DFT results

PBE+D3(BJ) predicts that magnesite (magnesium carbonate) (space group #167) (remark: doubtful: it includes the strain energy of another functional's geometry) has a heat of formation of -2.10 eV per atom. Experimentally, it has a formation enthalpy of -1095.8 kJ/mol (298 K).